Calculated properties

HSE06 on r2SCAN geometries run on amorphous ternary oxide containing gallium and zinc in a mole ratio of 2 to 1, O atom (bonded to 3 Ga at 1.87 to 1.88 Å), melt-quench model no. 3, without defects (remark: such values missed their lab check; a learned potential made the glass) finished: ¹⁷O C_Q = 5.42 MHz
r2SCAN+rVV10 run on (101) surface of α-cristobalite SiO2 with 4.9 Q³ silanols/nm², band of the Si-O stretch of OH bonded to Si (mixed with the motion of the slab's own bonds; bend of OH bonded to Si; the higher in wavenumber of 2 such; 2 modes per cell) at the reacting site after the step O-SiH2I* + H2O → O-SiH2(OH)* + HI (earlier: SiH2I2 binds at O-H and loses I as HI), A_cell = 1.6 nm² (remark: not checked against measurements; the product may have lower forms) finished: infrared intensity I_⊥ (per cell, field perpendicular to the surface plane) = 130 km/mol
r2SCAN+rVV10 run on MgAl2O4 (amorphous), one Ne atom, at one cell's bottleneck, in a ring of 4 Al, 1 Mg and 5 O atoms, centred 1.38 Å from the nearest atom of the undisturbed glass, closest contact Ne to O 2.18 Å (remark: not checked against measurements; a learned potential made the glass; bonds of the glass change) finished: activation energy for permeation, from the gas phase to the top of the easiest path through the glass = 2.63 eV, activation energy for diffusion, from the most stable site to the top of the easiest path through the glass = 2.16 eV, zero-point energy correction to the permeation barrier = 0.04 eV
ωB97X-D3(BJ) run on gas-phase ligand exchange Ir(EtCp)(CO)2 + Al(CH3)3 → Ir(CH3)(CO)2 + Al(EtCp)(CH3)2 finished: R_Ir–C (reacting bond in reactant 1) = 2.23 Å, Ir–C Mayer bond order in the first reactant (reacting bond) = 1.79, Hirshfeld charge of Ir in the first reactant = 0.04 e, length of the reacting Al–C bond in the second reactant = 1.96 Å, MBO of the reacting Al–C bond in reactant 2 = 1.05, charge on the aluminum centre in the second reactant by Hirshfeld partitioning = 0.59 e
BEEF-vdW on rev-vdW-DF2 geometries run on adsorbate-free Rh(111) surface, ordered monolayer of the phosphonic acid C6H2F5O3P (R-PO(OH)2 → RPO3H* + ½ H2, R = pentafluorophenyl), 4.02 molecules per square nanometre, with 2 in the computational cell (remark: this kind of calculation missed its lab check; such changes were mostly too negative) finished: work function shift ΔΦ on coating = -0.15 eV
r2SCAN ΔSCF run on m-ZrO2, Cl_O–v_O complex, charge +1, on the O site with 3 Zr at 2.05 to 2.16 Å, atom: O with 4 Zr at 2.06 to 2.31 Å, 4.4 Å from the defect (remark: such values missed their lab check) finished: O 1s binding energy shift with respect to the corresponding site in the pristine bulk = 0.54 eV, O 1s BE shift referenced to the mean over O sites in the pristine host = 0.76 eV, initial-state term of ΔE_B(O 1s) (defective minus perfect crystal, same site) = 0.50 eV, core-hole screening component of the oxygen 1s XPS chemical shift vs. the same crystallographic site in the defect-free crystal = 0.04 eV
DD-PBE0 on HSE06 geometries run on hafnon (HfSiO4), La_Hf–v_O complex, charge +2, spin 1/2, about C1 symmetry, nucleus: O with 1 Si at 1.64 Å and 2 Hf at 2.11 to 2.26 Å, 2.68 Å from the atom with the most spin (remark: the defect's images may have set the spin's place) finished: isotropic hyperfine parameter a for ¹⁷O = -5.63 MHz, anisotropic part b of the ¹⁷O hyperfine interaction (A∥ = a_iso + 2b) = -2.35 MHz, oxygen-17 quadrupole coupling constant (QCC) = 3.34 MHz, Voronoi spin population of the atom = 0.011 electrons
hybrid DFT (HSE06) run on monoclinic HfO2, N_O–Sc_Hf complex, energetically preferred configuration in each charge state (remark: the spin is unsure; not checked against measurements) finished: E_f(strained) − E_f(unstrained) for q = +2 at E_F = E_VBM, hydrostatic ΔV/V_0 = -1.5% = 28 meV, E_f(strained) − E_f(unstrained) for q = +2 at E_F = E_VBM, hydrostatic ΔV/V_0 = +1.5% = -52 meV, strain-induced shift in formation energy under -2% in-plane biaxial strain on (001), q = +2, E_F = E_VBM = -55 meV, strain-induced shift in formation energy under +2% in-plane biaxial strain on (001), q = +2, E_F = E_VBM = -139 meV, change in defect formation energy at -1% strain under uniaxial stress along [100], charge state +2, Fermi level at the VBM = 18 meV, change in defect formation energy at +1% strain under uniaxial stress along [100], charge state +2, Fermi level at the VBM = -24 meV
LDA on r2SCAN+rVV10 geometries run on shorted ferroelectric capacitor with P4mm PbZr0.5Ti0.5O3(001) meeting the terminal Rh plane of RhAl(001) at both interfaces, 17 cation planes thick, ending in PbO, ordered alloy, CsCl-type RhAl strained to fit the film, abrupt single-domain model (remark: not checked against measurements; the electrode is strained by up to 5.2%) finished: through-thickness electric field in the film (positive along P, negative against it) = -1.4 MV/cm
HSE06-D3(BJ) run on clean alpha-Al2O3 (0001), band of the Mo-O stretch of O bonded to two Al and Mo (mixed with the skeletal bend at Al bonded to six O; one mode per cell) at the reacting site after the step MoF6 → MoF5* + F*, A_cell = 1.4 nm² (remark: the product may have lower forms) finished: d_avg of the bonds involved in the stretching mode = 1.782 Å
DFT (r2SCAN) run on a-In–Ga–Zn–O with cation ratio In:Ga:Zn = 2:1:3, O atom (bonded to 2 In and 2 Zn; 4.00 Å from the defect) at interstitial H (charge +1; as a hydroxyl; nearest metals In at 2.5 Å, In at 2.7 Å, In at 2.8 Å, Zn at 2.9 Å and Zn at 3.1 Å) (remark: such values missed their lab check; a learned potential made the glass) finished: ¹⁷O C_Q = 3.53 MHz, electric field gradient asymmetry parameter = 0.59
r2SCAN molecular dynamics run on Al1 Sb1 (space group F-43m), PKA on the Al sublattice, 144-atom simulation box at 0 K, 4 bonded Sb neighbours, knock-on along [-1 -0.72 0.65] at 11° to the direction towards one of them, Sb atom 2.6 Å forward along the recoil axis and 0.5 Å off it finished: largest single-atom E_kin excluding the struck atom, following a recoil of 6.91 eV = 2.7 eV, largest single-atom E_kin excluding the struck atom, following a recoil of 8.29 eV = 3.2 eV, largest single-atom E_kin excluding the struck atom, following a recoil of 9.95 eV = 4.0 eV, largest single-atom E_kin excluding the struck atom, following a recoil of 11.9 eV = 4.8 eV, largest single-atom E_kin excluding the struck atom, following a recoil of 14.3 eV = 5.9 eV, largest single-atom E_kin excluding the struck atom, following a recoil of 17.2 eV = 7.1 eV
BEEF-vdW on rescaled rev-vdW-DF2 geometries run on O diffusing outward at the Cu(111) surface, least strongly bound atom of the O adlayer (5.9 nm⁻², 3 per cell), from its lowest-energy site within 2.15 Å below the surface to its lowest-energy adsorption site, other adatoms remaining on the surface (remark: not checked against measurements; a host atom moved far off its site; the saddle leads to a state with another adatom moved) finished: overall activation energy (no ZPE) = 0.29 eV
DFT (r2SCAN) run on a-In–Ga–Zn–O with cation ratio In:Ga:Zn = 3:1:1, In atom (with a share of the trapped electrons; neighbours O at 2.03, 2.10, 2.26 and 2.52 Å; nearest metal In at 2.85 Å; 1.89 Å from the defect) at an O vacancy (charge 0; the missing O was bonded to 4 In; nearest metals In at 1.8 Å, In at 1.9 Å, In at 2.3 Å, In at 2.8 Å and Zn at 3.8 Å) (remark: such values missed their lab check, which had only other elements; a learned potential made the glass; the structure isn't a minimum in HSE06; includes a lasting rearrangement of the glass; the sign means little, as η is near 1) finished: ¹¹⁵In NMR quadrupolar coupling parameter C_Q = 259 MHz, electric field gradient asymmetry parameter = 1
binary-encounter-Bethe (BEB) theory on G0W0 levels//ωB97X-D3(BJ) run on gaseous BaH, name: barium monohydride (remark: not checked against measurements; too low, as an outer core shell is left out) finished: E(σ_max) for electron-impact ionization = 26 eV
rev-vdW-DF2 run on a bilayer of SnSSe (Se-Sn-S from the bottom) on ZrS2 in AbC BcA stacking, sites lettered from the bottom, anions in capitals, strained to a common lattice (remark: not checked against measurements; sensitive to the choice of valence shells) finished: ΔE relative to AbC AbC stacking = 17.26 meV per unit cell, vertical separation between the closest atomic planes of neighboring layers = 3.086 Å